Calculated properties

GGA-PBEsol predicts that TiV2Nb2Cr2 intermetallic (C2/m, monoclinic) has a density of states within about 0.4 eV of the Fermi energy of 1.155 states/eV per atom, a largest normal-mode wavenumber at the simulation cell's Brillouin-zone center of 296.8 cm-1 and a formation energy referenced to the C2/m phases of Ti3Nb2Cr2 and V3Nb2Cr2 of -6.502 meV atom⁻¹.
HSE predicts that S substituting for As (site 3 of 3) in Al6P2As3Sb (P3m1) (1 in 9) (remark: doubtful: it includes the strain energy of another functional's geometry) has an energy of substitution of 0.71 eV.
rev-vdW-DF2 predicts that the (100) surface of Cs2TcBr4I2 (I4/mmm) (7.8 Å film) (remark: doubtful: it includes the strain energy of another functional's geometry) has a surface energy of 0.20 J m⁻².
r2SCAN+D3(BJ) predicts that an atomically thin sheet of strontium dithionate (R3, rhombohedral) (4-layer) (remark: doubtful) has an ionization potential (IP) of 8.21 eV.
r2SCAN+rVV10 predicts that a (11-20) slab of AgCrTe2 (silver chromium telluride) (R-3m, rhombohedral) (7.9 Å thick layer) has a surface energy of 0.55 J m⁻².
HSE predicts that Mo7Ag intermetallic (C2/m, monoclinic) has a density of states within about 0.4 eV of the Fermi energy of 0.498 states/eV per atom.
DFT-LDA predicts that a (101) slab of MgZrN2 (magnesium zirconium nitride) (I41/amd, tetragonal) (16.0 Å thick layer) has a calculated Eg of 0.93 eV.
In experiments on undoped HgS (P3121), the band gap is 2.0 eV (red form). r2SCANh gives P_S in cinnabar (mercury(II) sulfide) (P3221, trigonal) (on 1 of 12 sublattice sites) (remark: doubtful) a calculated widest band gap in the vicinity of the Fermi level of 1.147 eV.